Simulation summary

Calculations on the IrH(PF<sub>3</sub>) adsorbate on Ir(111) with rev-vdW-DF2 (remark: some starts fell apart, so it may be short-lived) yield a shortest Ir(adsorbate)–Ir(surface) bond length of 2.52 Å, an intra-adsorbate Ir–P bond length of 2.16 Å, an intra-adsorbate F–P bond length of 1.57 Å and an intra-adsorbate Ir–H bond length of 1.61 Å.